DFT results

compound	system	functional	remark	¹⁷O C_Q [MHz]
InGaZnO4 in a low-density amorphous state at 4.75 g/cm³	O atom (bonded to 2 Ga and 1 Zn at 1.86 to 1.95 Å), quenched, defect-free, sample ID 6	HSE06 on r2SCAN geometries	such values missed their lab check; a learned potential made the glass	5.94